Computed values

compound	system	method	remark	adsorbate-induced vacuum level shift relative to the adsorbate-free surface [eV]
amorphous HfO2 with 6.7 OH per nm²	intact adsorbed H2Se, coverage 0.84 per nm²	r2SCAN on r2SCAN+rVV10 geometries	one small patch, and a learned potential made the glass	0.01